Computed values

Within transition-state theory on HSE06-D3(BJ)//r²SCAN+rVV10, the reaction O-H* + MoOCl4 → O-MoOCl3* + HCl on a-Si2N2O (NH2: 1.7 nm⁻², OH: 3.4 nm⁻², NH: 3.4 nm⁻²) (surface cell area 1.18 nm², p = 10 Pa) (remark: r2SCAN+rVV10 missed its lab check on sticking probabilities; its edge-sharing tetrahedra may be unusually reactive; one patch of a glass that a learned potential made; the adsorbed by-product has given its proton to another atom; the slab has a lower form) is found to have a log10 of the net rate per site in s⁻¹, ignoring competing reactions (150 °C) of 4.2, a log10 of the net rate per site in s⁻¹, ignoring competing reactions (250 °C) of 4.2, a log10 of the net rate per site in s⁻¹, ignoring competing reactions (350 °C) of 4.0 and a log10 of the net rate per site in s⁻¹, ignoring competing reactions (450 °C) of 3.6.
The reaction O-H* + MoCl5 → O-MoCl4* + HCl at a full inhibitor layer of iodoethane (bound by EtI + H* → C2H5* + HI; 4.5 per nm²) on amorphous Al2O3 with 7.2 OH/nm² (surface cell area 1.11 nm², p = 10 Pa) was studied in transition-state theory on HSE06-D3(BJ)//r²SCAN+rVV10 (remark: not checked against measurements; from a constrained structure, not a true saddle; one patch of a glass that a learned potential made; the slab has a lower form; with estimated vibrations), where its log10 of the net rate per site in s⁻¹, ignoring competing reactions (250 °C) equals -5.6, its log10 of the net rate per site in s⁻¹, ignoring competing reactions (400 °C) equals -4.9 and its log10 of the net rate per site in s⁻¹, ignoring competing reactions (550 °C) equals -4.4.
Within transition-state theory on HSE06-D3(BJ)//r²SCAN+rVV10, the reaction Si-H* + SiHCl3 → Si-Cl* + SiH2Cl2 on Si0.5Ge0.5(100)-(2×1), with one H on each dimer atom (1.22 nm² cell, gas at 10 Pa) (remark: r2SCAN+rVV10 missed its lab check on sticking probabilities; one random arrangement of the alloy; with estimated vibrations) is found to have a log10 of the net rate per site in s⁻¹, ignoring competing reactions (150 °C) of -12.7, a log10 of the net rate per site in s⁻¹, ignoring competing reactions (250 °C) of -10.3, a log10 of the net rate per site in s⁻¹, ignoring competing reactions (350 °C) of -8.6 and a log10 of the net rate per site in s⁻¹, ignoring competing reactions (450 °C) of -7.3.
The reaction O-H* + HfCl4 → O-HfCl3* + HCl at a full inhibitor layer of acetic acid (bound by AcOH + OH* → C2H3O2* + H2O; 5.7 per nm²), less one molecule per cell, on native oxide of Co metal (wurtzite CoO(0001) model, 5.7 bridging OH groups per nm²) (surface cell area 1.40 nm², p = 10 Pa) was studied in transition-state theory on r²SCAN+rVV10 (remark: not checked against measurements; from a constrained structure, not a true saddle; the products lie above the transition state; with estimated vibrations), where its log10 of the net rate per site in s⁻¹, ignoring competing reactions (150 °C) equals -1.4, its log10 of the net rate per site in s⁻¹, ignoring competing reactions (250 °C) equals 1.9 and its log10 of the net rate per site in s⁻¹, ignoring competing reactions (350 °C) equals 3.8.
Within transition-state theory on optB88-vdW//r²SCAN+rVV10, the reaction O-H* + MoO2Cl2 → O-MoO2Cl* + HCl at a full inhibitor layer of tris(dimethylamino)(methyl)silane (bound by SiMe(NMe2)3 + H* → SiC5H15N2* + C2H7N; 1.4 per nm²), less one molecule per cell, on amorphous SiO2 with 4.1 OH/nm² (surface cell area 1.45 nm², p = 10 Pa) (remark: not checked against measurements; one patch of a glass that a learned potential made; the slab has a lower form; with estimated vibrations) is found to have a log10 of the net rate per site in s⁻¹, ignoring competing reactions (250 °C) of 0.8, a log10 of the net rate per site in s⁻¹, ignoring competing reactions (400 °C) of 0.4 and a log10 of the net rate per site in s⁻¹, ignoring competing reactions (550 °C) of 0.2.
Within transition-state theory on ωB97M-V//r²SCAN+rVV10, the reaction N-H* + Hf(MeCp)2Me2 → N-Hf(MeCp)2Me* + CH4 (Hf(MeCp)2Me2 = dimethylbis(methylcyclopentadienyl)hafnium) at a full inhibitor layer of acetic acid (bound by AcOH + NH2* → C2H3O2* + NH3; 4.3 per nm²) on amorphous Si3N4 with 4.3 NH2 and 4.3 NH per nm² (1.16 nm² cell, gas at 10 Pa) (remark: not checked against measurements; a spectator ligand has slipped on or left its metal; its edge-sharing tetrahedra may be unusually reactive; one patch of a glass that a learned potential made; the slab has a lower form; with estimated vibrations) is found to have a log10 of the net rate per site in s⁻¹, ignoring competing reactions (150 °C) of -22.0, a log10 of the net rate per site in s⁻¹, ignoring competing reactions (250 °C) of -18.4 and a log10 of the net rate per site in s⁻¹, ignoring competing reactions (350 °C) of -16.0.
The reaction BuSH → SBu* + H* (by S-H scission, with the H going to the surface's O; BuSH = butanethiol) on Ru(0001) with a (2×2) overlayer of 0.25 ML O in hcp hollow sites (surface cell area 1.01 nm², p = 10 Pa) was studied in transition-state theory on optB88-vdW//r²SCAN+rVV10 (remark: r2SCAN+rVV10 missed its lab check on sticking probabilities; the product can fall back, so it assumes a further step that takes 1 s), where its log10 of the net rate per site in s⁻¹, ignoring competing reactions (150 °C) equals 2.7, its log10 of the net rate per site in s⁻¹, ignoring competing reactions (250 °C) equals 2.4, its log10 of the net rate per site in s⁻¹, ignoring competing reactions (350 °C) equals 1.5 and its log10 of the net rate per site in s⁻¹, ignoring competing reactions (450 °C) equals -0.3.
The reaction O-H* + HfCl4 → O-HfCl3* + HCl at a full inhibitor layer of pyrrole (bound by pyrrole + OH* → C4H4N* + H2O; 3.3 per nm²), less one molecule per cell, on amorphous HfO2 with 6.7 OH/nm² (surface cell area 1.19 nm², p = 10 Pa) was studied in transition-state theory on optB88-vdW//r²SCAN+rVV10 (remark: not checked against measurements; one patch of a glass that a learned potential made; with estimated vibrations), where its log10 of the net rate per site in s⁻¹, ignoring competing reactions (150 °C) equals -2.7, its log10 of the net rate per site in s⁻¹, ignoring competing reactions (250 °C) equals 0.3 and its log10 of the net rate per site in s⁻¹, ignoring competing reactions (350 °C) equals 2.3.
The reaction Hf(NMe2)4 → Hf(NMe2)3* + NMe2* (Hf(NMe2)4 = tetrakis(dimethylamido)hafnium) at a full inhibitor layer of 3-hexyne (bound by hexyne + H* → C6H11*; 2.8 per nm²) on model native oxide of Cu: Cu2O(100), bridging OH coverage 5.6 per nm² (surface cell area 1.43 nm², p = 10 Pa) was studied in transition-state theory on r²SCAN+rVV10 (remark: not checked against measurements; a higher saddle may lie on the way; a product has no bond to the surface, and might desorb; a surface atom is drawn up, over an unknown barrier; an unconfirmed saddle; the product can fall back, so it assumes a further step that takes 1 s; with estimated vibrations), where its log10 of the net rate per site in s⁻¹, ignoring competing reactions (150 °C) equals -26.4, its log10 of the net rate per site in s⁻¹, ignoring competing reactions (250 °C) equals -24.8 and its log10 of the net rate per site in s⁻¹, ignoring competing reactions (350 °C) equals -23.7.
The reaction O-H* + Hf(NMe2)4 → O-Hf(NMe2)3* + HNMe2 (Hf(NMe2)4 = tetrakis(dimethylamido)hafnium) at a full inhibitor layer of aniline (bound by aniline + OH* → C6H6N* + H2O; 4.3 per nm²) on amorphous InGaZnO4 with 6.9 OH/nm² (surface cell area 1.16 nm², p = 10 Pa) was studied in transition-state theory on HSE06-D3(BJ)//r²SCAN+rVV10 (remark: not checked against measurements; a higher saddle may lie on the way; its electronic state is in doubt; may be too low, as electrons probably enter the slab's coarsely sampled conduction band; one patch of a glass that a learned potential made; the slab has a lower form; with estimated vibrations), where its log10 of the net rate per site in s⁻¹, ignoring competing reactions (150 °C) equals -47.1, its log10 of the net rate per site in s⁻¹, ignoring competing reactions (250 °C) equals -39.2 and its log10 of the net rate per site in s⁻¹, ignoring competing reactions (350 °C) equals -33.8.
The reaction GeH4 → GeH3* + H* (opening one of the surface's Si-Si bonds) on Si(110), with one H on each top Si atom (1.25 nm² cell, gas at 10 Pa) was studied in transition-state theory on rev-vdW-DF2//r²SCAN+rVV10 (remark: this method missed its lab check on sticking probabilities; the product can fall back, so it assumes a further step that takes 1 s; with estimated vibrations), where its log10 of the net rate per site in s⁻¹, ignoring competing reactions (150 °C) equals -24.8, its log10 of the net rate per site in s⁻¹, ignoring competing reactions (250 °C) equals -19.8, its log10 of the net rate per site in s⁻¹, ignoring competing reactions (350 °C) equals -18.1 and its log10 of the net rate per site in s⁻¹, ignoring competing reactions (450 °C) equals -17.3.
The reaction O-H* + Ru(tmm)(CO)3 → O-Ru(CO)3(tmm·H)* (Ru(tmm)(CO)3 = tricarbonyl(trimethylenemethane)ruthenium) at a full inhibitor layer of butylphosphonic acid (bound by BuPO3H2 + OH* → PC4H10O3* + H2O; 4.5 per nm²) on hydroxylated ZrO2(-111) in the monoclinic phase, with 4.5 bridging OH/nm² (surface cell area 1.33 nm², p = 10 Pa) was studied in transition-state theory on r²SCAN+rVV10 (remark: not checked against measurements; a structure isn't fully relaxed; from a constrained structure, not a true saddle; other bonds change too; the final products' energy is unknown; the reference layer relaxed to a lower form; with estimated vibrations), where its log10 of the net rate per site in s⁻¹, ignoring competing reactions (150 °C) equals -79.7, its log10 of the net rate per site in s⁻¹, ignoring competing reactions (250 °C) equals -64.6 and its log10 of the net rate per site in s⁻¹, ignoring competing reactions (350 °C) equals -54.3.
Within transition-state theory on rev-vdW-DF2//r²SCAN+rVV10, the reaction O-H* + Ru(EtCp)2 → O-Ru(EtCp)* + EtCpH (Ru(EtCp)2 = bis(ethylcyclopentadienyl)ruthenium) at a full inhibitor layer of trimethoxy(propyl)silane (bound by Si(nPr)(OMe)3 + H* → SiC5H13O2* + CH4O; 1.6 per nm²) on amorphous Ta2O5 with 4.7 OH/nm² (surface cell area 1.27 nm², p = 10 Pa) (remark: not checked against measurements; an unconfirmed saddle; one patch of a glass that a learned potential made; the separated products may be too high; the slab has a lower form; with estimated vibrations) is found to have a log10 of the net rate per site in s⁻¹, ignoring competing reactions (150 °C) of -15.3, a log10 of the net rate per site in s⁻¹, ignoring competing reactions (250 °C) of -12.2 and a log10 of the net rate per site in s⁻¹, ignoring competing reactions (350 °C) of -10.4.
The reaction EtOH → C2H5O* + H* (by C-H scission, with the H going to the surface's N; EtOH = ethanol) on TiN (100), bare (surface cell area 1.16 nm², p = 10 Pa) was studied in transition-state theory on rev-vdW-DF2//r²SCAN+rVV10 (remark: this method missed its lab check on sticking probabilities; the product can fall back, so it assumes a further step that takes 1 s; with estimated vibrations), where its log10 of the net rate per site in s⁻¹, ignoring competing reactions (150 °C) equals -16.9, its log10 of the net rate per site in s⁻¹, ignoring competing reactions (250 °C) equals -16.1, its log10 of the net rate per site in s⁻¹, ignoring competing reactions (350 °C) equals -15.5 and its log10 of the net rate per site in s⁻¹, ignoring competing reactions (450 °C) equals -15.0.
Within transition-state theory on r²SCAN+rVV10, the reaction Ru(tmm)(CO)3 → Ru(tmm)(CO)2* + CO* (Ru(tmm)(CO)3 = tricarbonyl(trimethylenemethane)ruthenium) at a full inhibitor layer of pyridine (bound by pyridine → C5H4N* + ½ H2; 4.7 per nm²), less one molecule per cell, on bare W(110) (1.48 nm² cell, gas at 10 Pa) (remark: not checked against measurements; from a constrained structure, not a true saddle; the final products' energy is unknown; with estimated vibrations) is found to have a log10 of the net rate per site in s⁻¹, ignoring competing reactions (150 °C) of -14.0, a log10 of the net rate per site in s⁻¹, ignoring competing reactions (250 °C) of -12.0 and a log10 of the net rate per site in s⁻¹, ignoring competing reactions (350 °C) of -10.5.
The reaction O-H* + TiCl4 → O-TiCl3* + HCl at a full inhibitor layer of butanethiol (bound by BuSH + OH* → C4H9S* + H2O; 2.7 per nm²) on amorphous TiO2 with 4.1 OH/nm² (surface cell area 1.46 nm², p = 10 Pa) was studied in transition-state theory on ωB97M-V//r²SCAN+rVV10 (remark: not checked against measurements; an unconfirmed saddle; one patch of a glass that a learned potential made; the separated products may be too high; with estimated vibrations), where its log10 of the net rate per site in s⁻¹, ignoring competing reactions (150 °C) equals 0.8, its log10 of the net rate per site in s⁻¹, ignoring competing reactions (250 °C) equals 3.1 and its log10 of the net rate per site in s⁻¹, ignoring competing reactions (350 °C) equals 4.1.
The reaction [C6H6N]* + HfCp2Cl2 → Cl* + [C6H6N]Hf(C5H5)2Cl (HfCp2Cl2 = dichlorobis(cyclopentadienyl)hafnium) at a full inhibitor layer of aniline (bound by aniline → C6H6N* + ½ H2; 5.4 per nm²), less one molecule per cell, on clean copper (111) surface (surface cell area 1.48 nm², p = 10 Pa) was studied in transition-state theory on optB88-vdW//r²SCAN+rVV10 (remark: not checked against measurements; a surface atom is drawn up, over an unknown barrier; an inhibitor lifts off the surface, over an unknown barrier; an unconfirmed saddle; with estimated vibrations), where its log10 of the net rate per site in s⁻¹, ignoring competing reactions (150 °C) equals -21.3, its log10 of the net rate per site in s⁻¹, ignoring competing reactions (250 °C) equals -17.0 and its log10 of the net rate per site in s⁻¹, ignoring competing reactions (350 °C) equals -13.7.
The reaction Hf(MeCp)2Me2 → Hf(MeCp)2Me* + Me* (Hf(MeCp)2Me2 = dimethylbis(methylcyclopentadienyl)hafnium) on amorphous WO3 with 4.1 OH per nm² (a model of tungsten's native oxide) (1.46 nm² cell, gas at 10 Pa) was studied in transition-state theory on HSE06-D3(BJ)//r²SCAN+rVV10 (remark: r2SCAN+rVV10 missed its lab check on sticking probabilities; one patch of a glass that a learned potential made; the product can fall back, so it assumes a further step that takes 1 s; with estimated vibrations), where its log10 of the net rate per site in s⁻¹, ignoring competing reactions (150 °C) equals -0.9, its log10 of the net rate per site in s⁻¹, ignoring competing reactions (250 °C) equals -2.2, its log10 of the net rate per site in s⁻¹, ignoring competing reactions (350 °C) equals -4.2 and its log10 of the net rate per site in s⁻¹, ignoring competing reactions (450 °C) equals -5.7.
Within transition-state theory on rev-vdW-DF2//r²SCAN+rVV10, the reaction Mo(CO)6 → Mo(CO)5* + CO* at a full inhibitor layer of pivalic acid (bound by tBuCOOH → C5H9O* + O* + ½ H2; 2.6 per nm²), less one molecule per cell, on clean molybdenum (110) surface (surface cell area 1.54 nm², p = 10 Pa) (remark: not checked against measurements; with estimated vibrations) is found to have a log10 of the net rate per site in s⁻¹, ignoring competing reactions (150 °C) of 4.2, a log10 of the net rate per site in s⁻¹, ignoring competing reactions (250 °C) of 4.2 and a log10 of the net rate per site in s⁻¹, ignoring competing reactions (350 °C) of 4.1.
The reaction Mo(NtBu)2(NMe2)2 → Mo(NtBu)(NMe2)2* + NtBu* (Mo(NtBu)2(NMe2)2 = bis(tert-butylimido)bis(dimethylamido)molybdenum) on bare TiSi2 (C54) (001) (surface cell area 1.57 nm², p = 10 Pa) was studied in transition-state theory on optB88-vdW//r²SCAN+rVV10 (remark: r2SCAN+rVV10 missed its lab check on sticking probabilities; a lower path may exist; includes a rearrangement of the surface; other bonds change too; the adsorbed molecule has a nearly broken bond; the slab has a lower form; with estimated vibrations), where its log10 of the net rate per site in s⁻¹, ignoring competing reactions (150 °C) equals 4.2, its log10 of the net rate per site in s⁻¹, ignoring competing reactions (250 °C) equals 4.1, its log10 of the net rate per site in s⁻¹, ignoring competing reactions (350 °C) equals 4.1 and its log10 of the net rate per site in s⁻¹, ignoring competing reactions (450 °C) equals 4.0.
Within transition-state theory on r²SCAN+rVV10, the reaction Ru(tmm)(CO)3 → Ru(tmm)(CO)2* + CO* (Ru(tmm)(CO)3 = tricarbonyl(trimethylenemethane)ruthenium) at a full inhibitor layer of bis(dimethylamino)dimethylsilane (bound by SiMe2(NMe2)2 → SiC6H17N2* + ½ H2; 1.2 per nm²), less one molecule per cell, on clean platinum (111) surface (surface cell area 1.67 nm², p = 10 Pa) (remark: not checked against measurements; the product can fall back, so it assumes a further step that takes 1 s; with estimated vibrations) is found to have a log10 of the net rate per site in s⁻¹, ignoring competing reactions (150 °C) of 2.4, a log10 of the net rate per site in s⁻¹, ignoring competing reactions (250 °C) of 2.2 and a log10 of the net rate per site in s⁻¹, ignoring competing reactions (350 °C) of 2.1.
The reaction H2 → H* + H* on bare Co(0001) (0.84 nm² cell, gas at 10 Pa) was studied in transition-state theory on rev-vdW-DF2//r²SCAN+rVV10 (remark: r2SCAN+rVV10 missed its lab check on barriers; assumes that the H is carried off), where its log10 of the net rate per site in s⁻¹, ignoring competing reactions (150 °C) equals 5.2, its log10 of the net rate per site in s⁻¹, ignoring competing reactions (250 °C) equals 5.2, its log10 of the net rate per site in s⁻¹, ignoring competing reactions (350 °C) equals 5.1 and its log10 of the net rate per site in s⁻¹, ignoring competing reactions (450 °C) equals 5.0.